DFT results

r2SCAN meta-GGA predicts that Sr4ON2 (P63/mmc) has a calculated electronic band gap of 0.00 eV.
r2SCAN meta-GGA predicts that CsAuHg (P21/c) has a volume per atom of 35.2 A^3/atom.
r2SCAN+rVV10 gives PtNiS2 (Pmc21) a density of 8.44 g/cm³, a decomposition energy (negative if stable) of 28 meV/atom and a cohesive energy E_c of 4.78 eV/atom.
r2SCAN+rVV10 gives NbSn2Te6 (P2) a volume per atom of 30.7 A^3/atom.
derived from DFT (r2SCAN) predicts that PbHg2F6 (Cmce) has a r²SCAN bandgap before the G₀W₀ correction of 1.80 eV.
r2SCAN+rVV10 gives SiCO4 (P-3m1) a volume per atom of 14.7 A^3/atom.
r2SCAN meta-GGA predicts that Na3Os2Sb5 (Pc) has a density of 7.52 g/cm³, a decomposition energy (negative if stable) of 91 meV/atom and a cohesive energy E_c of 3.42 eV/atom.
r2SCAN meta-GGA predicts that RuIn2SrO6 (P-3m1) has an E_f of -1.71 eV/atom.
r2SCAN meta-GGA gives RuZrCu2O6 (C2/m) a maximum on-site magnetic moment of 0.95 μB, a saturation magnetization of 0.09 T, an absolute spin polarisation at the Fermi level of 15 % and an energy change from FM to the most stable non-FM ordering of -11 meV per magnetic atom.
r2SCAN meta-GGA predicts that AlBrF4 (P21/c) has a volume per atom of 14.5 A^3/atom.
r2SCAN meta-GGA gives MgAl3SbO8 (R-3m) an E_f of -2.59 eV/atom.
r2SCAN+rVV10 predicts that AuTaSbS5 (P-1) has a volume per atom of 23.4 A^3/atom.
r2SCAN+U predicts that Ga2GeO5 (Pnnm) has an E_f of -1.99 eV/atom.
r2SCAN meta-GGA predicts that Nb6BaK5O18 (P-3m1) has a volume per atom of 12.9 A^3/atom.
r2SCAN+rVV10 gives YSe2F (C2) a density of 4.78 g/cm³, a decomposition energy (negative if stable) of 49 meV/atom and a cohesive energy E_c of 5.05 eV/atom.
r2SCAN+DMFT on the frontier bands at 600 K gives Ti4Rb3F16 (P-4m2) (bands: r2scan, kelvin: 600) a z component of the instantaneous local moment in frontier-band DMFT of 0.86 μB.
r2SCAN meta-GGA predicts that BeGeO3 (Cmcm) has a compression modulus of 209 GPa.
HSE06 hybrid DFT gives Sm2CrN3 (Immm) (remark: 4f levels left out) a calculated electronic band gap of 0.00 eV.
r2SCAN+rVV10 predicts that NiSe4 (P1) (remark: the magnetic order is undecided) has a maximum on-site magnetic moment of 0.24 μB, a saturation magnetization of 0.02 T, an absolute spin polarisation at the Fermi level of 43 % and an energy change from FM to the most stable non-FM ordering of 2 meV per magnetic atom.
r2SCAN+rVV10 predicts that strontium diiodide (P-3m1) has a density of 4.18 g/cm³, a decomposition energy (negative if stable) of 14 meV/atom and a cohesive energy E_c of 3.55 eV/atom. Experimentally, SrI2 (Pbca) has a density of 4.54 g/cm³ (288 to 298 K) and a cohesive energy of 224.2 kcal/mol.
r2SCAN meta-GGA predicts that the Rh2La3Ge4 (100) surface (C2/m) has a γ_surf of 1.04 J/m².
r2SCAN meta-GGA gives hafnium mononitride (P63/mmc) an E_f of -1.88 eV/atom. Experimentally, HfN (B1, Fm-3m) has a formation enthalpy of -1.91 eV/atom (298 K).
r2SCAN+U predicts that Mg3Ti3O8 (C2/m) has a volume per atom of 10.6 A^3/atom.
HSE06 hybrid DFT gives ferrous oxide (C2/c) an E_f of -1.53 eV/atom. As measured, FeO (Fm-3m) has a formation enthalpy of -272 kJ/mol.